a-In-Ga-O (In:Ga = 1:2) containing an O_i defect, at a site where it rests at charge 0 as a peroxide ion, with O bonded to Ga at 1.90 Å, Ga at 1.97 Å, and O bonded to In at 2.15 Å, In at 2.26 Å, Fermi level at the conduction band minimum, against ½O2 by DD-PBE0 (remark: a learned potential made the glass; not checked against measurements, and a related check on crystals missed; one site in one model) → formation energy (charge 0) 1.12 eV, formation energy (charge -2) -2.24 eV
low-density amorphous InGaZnO₄ (mass density 4.75 g/cm³) containing an O_i defect, at a site where it rests at charge 0 as a peroxide ion, with O bonded to In at 2.17 Å, In at 2.25 Å, and O bonded to Zn at 2.09 Å, In at 2.16 Å, Fermi level at the conduction band minimum, against ½O2 by HISS (remark: a learned potential made the glass; not checked against measurements, and a related check on crystals missed; one site in one model; includes a lasting rearrangement of the glass) → formation energy (charge -2) -2.25 eV
(N₂)_i in a-InGaO (In:Ga = 2:1), at a site beside a void where it rests at charge 0 as an N2 molecule, with N bonded to no metal, and N bonded to no metal, Fermi level at the conduction band minimum, against N2 gas by hybrid DFT (HSE06) (remark: a learned potential made the glass; not checked against measurements; without dispersion; one site in one model) → formation energy (charge 0) 1.43 eV
CH₂C(C)CH adsorbed on the Al-terminated RuAl(100) surface by rev-vdW-DF2 (remark: this method missed its lab check) → formation energy (against CH4(g) and H2(g)) 5.83 eV
CHOH adsorbed on CH-precovered Ir(111) with 7.8 CH per nm², 1.03 nm² cell by optB88-vdW//rev-vdW-DF2 (remark: the same calculation in rev-vdW-DF2 missed its lab check on clean surfaces) → formation energy (against CH4(g), H2O(g) and H2(g)) 1.28 eV, change in adsorption energy from the clean surface (positive if weaker) 0.36 eV
Ru(cyclo[CH2CHCHCHCHCH])(CO)3 adsorbed on Ru(0001) precovered with 10.1 O per nm², 1.59 nm² cell by rev-vdW-DF2 (remark: this method missed its lab check on clean surfaces) → formation energy (against Ru(s), CH4(g), H2O(g) and H2(g)) 11.14 eV
Ti(CH3)Cp2 adsorbed on Al-terminated Al3Ti(110) by optB88-vdW//rev-vdW-DF2 (remark: the same calculation in rev-vdW-DF2 missed its lab check) → formation energy (against Ti(s), CH4(g) and H2(g)) 9.73 eV
vacant O site near the boundary between non-crystalline HfO₂ and non-crystalline InGaZn₄O₇, 0.2 Å into the amorphous HfO2 from interface 1, at a site bonded to 2 Hf + 1 Zn, Fermi level at the VBM of amorphous InGaZn4O7, against O2 molecules by HISS (remark: one site in one model; the defect moves or rebonds away from this site; a lower structure may be missing; not checked against measurements) → formation energy (charge +2) -4.22 eV
Ti(NH3)CpCl3 adsorbed on N/Ti-terminated TiN(100) by RPBE//rev-vdW-DF2 (remark: the same calculation in rev-vdW-DF2 missed its lab check) → formation energy (against Ti(s), CH4(g), HCl(g), NH3(g) and H2(g)) 1.12 eV
NH₂ adsorbate on a Mo/Si-terminated (110) slab of tetragonal MoSi₂ by r²SCAN+rVV10//rev-vdW-DF2 (remark: the same calculation in rev-vdW-DF2 missed its lab check) → formation energy (against NH3(g) and H2(g)) -0.91 eV
SiH₂Br(ads) on Mo(111) by r²SCAN+rVV10//rev-vdW-DF2 (remark: the same calculation in rev-vdW-DF2 missed its lab check; some starts fell apart, so it may be short-lived) → formation energy (against SiH4(g), HBr(g) and H2(g)) -3.21 eV
atomic H adsorbed on Al/Sc-terminated Al3Sc(111) precovered with 6.9 H per nm², 2.03 nm² cell by r²SCAN+rVV10//rev-vdW-DF2 (remark: the same calculation in rev-vdW-DF2 missed its lab check on clean surfaces; the search may have missed a lower arrangement of the layer) → formation energy (against H2(g)) -0.25 eV
adsorbed N(CH₃)₂ on the silicon-terminated (210) surface of TiSi (indexed with b < c < a) by r²SCAN+rVV10//rev-vdW-DF2 (remark: the same calculation in rev-vdW-DF2 missed its lab check) → formation energy (against CH4(g), NH3(g) and H2(g)) 1.27 eV
amorphous indium gallium zinc oxide (In:Ga:Zn = 3:1:2 in atomic ratio) with interstitial fluorine, mean over sites, Fermi level at the conduction band minimum, against ½F2 by HISS (remark: a learned potential made the glass; not checked against measurements) → formation energy (charge -1) -3.66 eV
SiCl₂CH₃ adsorbed on the Si-terminated CoSi₂(111) surface by RPBE//rev-vdW-DF2 (remark: the same calculation in rev-vdW-DF2 missed its lab check) → formation energy (against CH4(g), SiH4(g), HCl(g) and H2(g)) -1.30 eV
Rh(CH₂CHCH₂)(CH₂CHCH)(ads) on Rh(111) by RPBE//rev-vdW-DF2 (remark: the same calculation in rev-vdW-DF2 missed its lab check) → formation energy (against Rh(s), CH4(g) and H2(g)) 7.14 eV
water interstitial (H2O or 2 OH) in amorphous In-Ga-Zn oxide of atomic ratio In:Ga:Zn = 5:1:3, at a site beside a void where it rests at charge 0 as two hydroxyls, with O bonded to In at 2.15 Å, In at 2.31 Å, and O bonded to Zn at 2.25 Å, In at 2.35 Å, In at 2.42 Å, Fermi level at the conduction band minimum, against water vapour by HISS (remark: a learned potential made the glass; not checked against measurements, and a related check on crystals missed; without dispersion; one site in one model; includes a lasting rearrangement of the glass) → formation energy (charge 0) -1.19 eV
F on O's site in amorphous In-Zn oxide (In:Zn = 2:1), at an O site originally bonded to In at 2.04 Å, In at 2.05 Å, In at 2.11 Å, Fermi level at the conduction band minimum, against ½F2 and ½O2 by HISS (remark: a learned potential made the glass; not checked against measurements; one site in one model) → formation energy (charge +1) -1.13 eV
an O vacancy near the interface of SiO2 on Si(001) (model 2), 3.9 Å into the amorphous SiO2 from interface 1, at a site bonded to 2 Si, Fermi level at the VBM of Si, against O2 molecules by HISS (remark: one site in one model; not checked against measurements) → formation energy (charge 0) 5.78 eV
interstitial Cl in amorphous In-Zn oxide (In:Zn = 1:1), at a site where it rests at charge -1 as a chloride ion, with Cl bonded to In at 2.59 Å, Zn at 2.73 Å, Zn at 2.74 Å, In at 2.85 Å, Fermi level at the conduction band minimum, against ½Cl2 by DFT (r2SCAN) (remark: a learned potential made the glass; not checked against measurements; one site in one model) → formation energy (charge -1) -0.66 eV
CHCHC adsorbed on Si-terminated PtSi(011) (axes b < a < c) by rev-vdW-DF2 (remark: this method missed its lab check) → formation energy (against CH4(g) and H2(g)) 4.82 eV
CH₂NH₂(ads) on Co(0001) by rev-vdW-DF2 (remark: this method missed its lab check) → formation energy (against CH4(g), NH3(g) and H2(g)) 0.57 eV
F on O's site in amorphous In-Zn oxide (In:Zn = 1:2), at an O site originally bonded to Zn at 1.95 Å, In at 2.15 Å, In at 2.23 Å, Zn at 2.46 Å, In at 2.48 Å, Fermi level at the conduction band minimum, against ½F2 and ½O2 by DFT (r2SCAN) (remark: a learned potential made the glass; not checked against measurements; one site in one model) → formation energy (charge +1) -1.49 eV
Al(C₂H₅)₃Br adsorbed on the Al-terminated Al₃Ta(110) surface by RPBE//rev-vdW-DF2 (remark: the same calculation in rev-vdW-DF2 missed its lab check) → formation energy (against Al(s), HBr(g), CH4(g) and H2(g)) 3.46 eV
PF₂ adsorbed on the Si-terminated Mo₃Si(110) surface by optB88-vdW//rev-vdW-DF2 (remark: the same calculation in rev-vdW-DF2 missed its lab check) → formation energy (against HF(g), PH3(g) and H2(g)) -1.84 eV
TiF adsorbed on Si-terminated C49-TiSi2(021) (axes a < c < b) by rev-vdW-DF2 (remark: this method missed its lab check) → formation energy (against Ti(s), HF(g) and H2(g)) -2.69 eV
Al(CH₃)₂ on the Al/Ir-terminated (110) surface of IrAl by optB88-vdW//rev-vdW-DF2 (remark: the same calculation in rev-vdW-DF2 missed its lab check) → formation energy (against Al(s), CH4(g) and H2(g)) -0.54 eV
interstitial H near the interface of HfO2/SiO2 on Si(001), 6.5 Å into the Si from interface 1, the upper (001) face of Si against SiO2, bonded to 2 Si at charge +1, bonded to 1 Si at charge -1, Fermi level at the VBM of Si, against H2 molecules by hybrid DFT (HSE06) (remark: one site in one model; its depth differs with its charge; not checked against measurements) → formation energy (charge +1) 0.83 eV
Al(CH3CH(CH2)CH3)(acac) adsorbed on Al-terminated θ-CuAl2(001), acac: acetylacetonate by RPBE//rev-vdW-DF2 (remark: the same calculation in rev-vdW-DF2 missed its lab check) → formation energy (against Al(s), CH4(g), H2O(g) and H2(g)) 7.37 eV
missing O atom near the interface of amorphous SiO₂ with amorphous InGaZnO₄, atomistic model 2, 5.7 Å into the amorphous SiO2 from interface 1, at a site bonded to 2 Si, Fermi level at the VBM of amorphous InGaZnO4, against O2 molecules by DFT (r2SCAN) (remark: one site in one model; not checked against measurements) → formation energy (charge +2) 3.70 eV, formation energy (charge +1) 5.60 eV, formation energy (charge 0) 5.26 eV
Ir(CH₂CHCH₂)₂ adsorbed on Si-terminated IrSi(011) (axes b < a < c) by rev-vdW-DF2 (remark: this method missed its lab check) → formation energy (against Ir(s), CH4(g) and H2(g)) 4.79 eV
Al(N(CH3)2)(EtCp) adsorbed on Al/Co-terminated CoAl(110) by RPBE//rev-vdW-DF2 (remark: the same calculation in rev-vdW-DF2 missed its lab check) → formation energy (against Al(s), CH4(g), NH3(g) and H2(g)) 9.20 eV